Calculated properties

When N on O's site next to Si on Al's site in α-Al2O3 in R-3c (in its lowest form at each charge) is calculated with DFT-r2SCAN (remark: the supercell may bias an open shell's anisotropy; not checked against measurements), the algebraically smallest eigenvalue of P_ij, the elastic dipole tensor, in the +1 charge state with E_F at the valence-band edge (positive if the crystal expands) is -4.7 eV, the intermediate principal value of the elastic dipole tensor (positive = expansive) for charge state +1, Fermi level at the VBM is -2.2 eV and the P_1 in the +1 charge state for E_F = E_v (elastic dipole principal values ordered P_1 ≥ P_2 ≥ P_3, positive for dilatation of the crystal) is 5.2 eV. We ran DFT-HSE06 on La_Hf–P_Si in zircon-type HfSiO4 (in its lowest form at each charge) (remark: not checked against measurements) and found that its minimum principal component of the elastic dipole tensor for q = 0 (positive = expansive) is 19.2 eV, its middle principal value of the elastic dipole tensor P_ij at q = 0 (positive = expands the crystal) is 23.8 eV and its maximum eigenvalue of the elastic dipole tensor P_ij for q = 0 (positive = expansive) is 24.2 eV. We ran DD-r2SCAN on Sr_La–H_i in rhombohedral LaAlO3 (in its lowest form at each charge) (remark: rough, as the host's stress is far from linear; the supercell may bias an open shell's anisotropy; depends on the cell's size; not checked against measurements) and found that its algebraically smallest eigenvalue of P_ij, the elastic dipole tensor, in the +1 charge state with E_F at the valence-band edge (positive if the crystal expands) is -2.1 eV, its intermediate principal value of the elastic dipole tensor (positive = expansive) for charge state +1, Fermi level at the VBM is 6.8 eV and its P_1 in the +1 charge state for E_F = E_v (elastic dipole principal values ordered P_1 ≥ P_2 ≥ P_3, positive for dilatation of the crystal) is 12.1 eV. When Ge_Si–O_C in 4H-SiC (in its lowest form at each charge) is calculated with DFT-HSE06 (remark: not checked against measurements), the minimum principal component of the elastic dipole tensor for q = 0 (positive = expansive) is -5.2 eV, the middle principal value of the elastic dipole tensor P_ij at q = 0 (positive = expands the crystal) is 7.0 eV and the maximum eigenvalue of the elastic dipole tensor P_ij for q = 0 (positive = expansive) is 20.2 eV. When Be_In–Si_In in InP (in its lowest form at each charge) is calculated with DFT-HSE06, the minimum principal component of the elastic dipole tensor for q = 0 (positive = expansive) is -18.3 eV, the middle principal value of the elastic dipole tensor P_ij at q = 0 (positive = expands the crystal) is -18.2 eV and the maximum eigenvalue of the elastic dipole tensor P_ij for q = 0 (positive = expansive) is -17.6 eV. We ran DFT-r2SCAN on Be_Ga–F_O in monoclinic Ga2O3 (in its lowest form at each charge) (remark: the supercell may bias an open shell's anisotropy; not checked against measurements) and found that its algebraically smallest eigenvalue of P_ij, the elastic dipole tensor, in the +1 charge state with E_F at the valence-band edge (positive if the crystal expands) is -9.3 eV, its intermediate principal value of the elastic dipole tensor (positive = expansive) for charge state +1, Fermi level at the VBM is -6.4 eV and its P_1 in the +1 charge state for E_F = E_v (elastic dipole principal values ordered P_1 ≥ P_2 ≥ P_3, positive for dilatation of the crystal) is -4.2 eV. When the Au_i defect in rutile SnO2 in P42/mnm, no. 136 (in the lowest form on its migration path) is calculated with DFT-PBEsol (remark: not checked against measurements), the algebraically smallest eigenvalue of P_ij, the elastic dipole tensor, in the +3 charge state with E_F at the valence-band edge (positive if the crystal expands) is 11.5 eV, the intermediate principal value of the elastic dipole tensor (positive = expansive) for charge state +3, Fermi level at the VBM is 18.7 eV and the P_1 in the +3 charge state for E_F = E_v (elastic dipole principal values ordered P_1 ≥ P_2 ≥ P_3, positive for dilatation of the crystal) is 27.0 eV. When Ga_Zr–Ta_Zr in monoclinic ZrO2 in P21/c, no. 14 (in its lowest form at each charge) is calculated with DFT-HSE06 (remark: not checked against measurements), the minimum principal component of the elastic dipole tensor for q = 0 (positive = expansive) is -14.8 eV, the middle principal value of the elastic dipole tensor P_ij at q = 0 (positive = expands the crystal) is -9.7 eV and the maximum eigenvalue of the elastic dipole tensor P_ij for q = 0 (positive = expansive) is -3.9 eV. We ran DD-r2SCAN on Zn on Si's site next to interstitial F in diamond cubic Si in Fd-3m (in its lowest form at each charge) and found that its minimum principal component of the elastic dipole tensor for q = 0 (positive = expansive) is 1.7 eV, its middle principal value of the elastic dipole tensor P_ij at q = 0 (positive = expands the crystal) is 9.7 eV and its maximum eigenvalue of the elastic dipole tensor P_ij for q = 0 (positive = expansive) is 16.1 eV. We ran DFT-HSE06 on B_Ga–Ca_Ga in GaN (in its lowest form at each charge) (remark: not checked against measurements) and found that its algebraically smallest eigenvalue of P_ij, the elastic dipole tensor, in the -1 charge state with E_F at the valence-band edge (positive if the crystal expands) is -3.0 eV, its intermediate principal value of the elastic dipole tensor (positive = expansive) for charge state -1, Fermi level at the VBM is -1.9 eV and its P_1 in the -1 charge state for E_F = E_v (elastic dipole principal values ordered P_1 ≥ P_2 ≥ P_3, positive for dilatation of the crystal) is 13.0 eV. We ran DFT-HSE06 on P on Si's site next to Y on Zr's site in ZrSiO4 in I41/amd (in its lowest form at each charge) (remark: the pair may not be bound; not checked against measurements) and found that its algebraically smallest eigenvalue of P_ij, the elastic dipole tensor, in the -2 charge state with E_F at the valence-band edge (positive if the crystal expands) is 16.8 eV, its intermediate principal value of the elastic dipole tensor (positive = expansive) for charge state -2, Fermi level at the VBM is 18.7 eV and its P_1 in the -2 charge state for E_F = E_v (elastic dipole principal values ordered P_1 ≥ P_2 ≥ P_3, positive for dilatation of the crystal) is 27.9 eV. When F on O's site next to Sn on Zn's site in wurtzite ZnO in P63mc (in its lowest form at each charge) is calculated with DD-r2SCAN (remark: not checked against measurements), the algebraically smallest eigenvalue of P_ij, the elastic dipole tensor, in the +1 charge state with E_F at the valence-band edge (positive if the crystal expands) is 9.1 eV, the intermediate principal value of the elastic dipole tensor (positive = expansive) for charge state +1, Fermi level at the VBM is 10.8 eV and the P_1 in the +1 charge state for E_F = E_v (elastic dipole principal values ordered P_1 ≥ P_2 ≥ P_3, positive for dilatation of the crystal) is 14.6 eV. We ran DD-r2SCAN on As_C–C_i in C in Fd-3m, no. 227 (in its lowest form at each charge) and found that its algebraically smallest eigenvalue of P_ij, the elastic dipole tensor, in the -1 charge state with E_F at the valence-band edge (positive if the crystal expands) is 35.6 eV, its intermediate principal value of the elastic dipole tensor (positive = expansive) for charge state -1, Fermi level at the VBM is 46.2 eV and its P_1 in the -1 charge state for E_F = E_v (elastic dipole principal values ordered P_1 ≥ P_2 ≥ P_3, positive for dilatation of the crystal) is 104.0 eV. When F_O–Zr_Si in low quartz (SiO2) (in its lowest form at each charge) is calculated with DFT-HSE06 (remark: not checked against measurements), the algebraically smallest eigenvalue of P_ij, the elastic dipole tensor, in the -1 charge state with E_F at the valence-band edge (positive if the crystal expands) is 1.7 eV, the intermediate principal value of the elastic dipole tensor (positive = expansive) for charge state -1, Fermi level at the VBM is 4.8 eV and the P_1 in the -1 charge state for E_F = E_v (elastic dipole principal values ordered P_1 ≥ P_2 ≥ P_3, positive for dilatation of the crystal) is 12.9 eV. When As on B's site next to As on B's site in cubic BAs in F-43m (in its lowest form at each charge) is calculated with DFT-r2SCAN (remark: not checked against measurements), the algebraically smallest eigenvalue of P_ij, the elastic dipole tensor, in the +1 charge state with E_F at the valence-band edge (positive if the crystal expands) is 20.8 eV, the intermediate principal value of the elastic dipole tensor (positive = expansive) for charge state +1, Fermi level at the VBM is 32.4 eV and the P_1 in the +1 charge state for E_F = E_v (elastic dipole principal values ordered P_1 ≥ P_2 ≥ P_3, positive for dilatation of the crystal) is 37.9 eV. When Mg_Cu–Va_O in cuprite (Cu2O) (in its lowest form at each charge) is calculated with DFT-HSE06 (remark: not checked against measurements), the algebraically smallest eigenvalue of P_ij, the elastic dipole tensor, in the -1 charge state with E_F at the valence-band edge (positive if the crystal expands) is -23.3 eV, the intermediate principal value of the elastic dipole tensor (positive = expansive) for charge state -1, Fermi level at the VBM is -17.3 eV and the P_1 in the -1 charge state for E_F = E_v (elastic dipole principal values ordered P_1 ≥ P_2 ≥ P_3, positive for dilatation of the crystal) is -12.1 eV.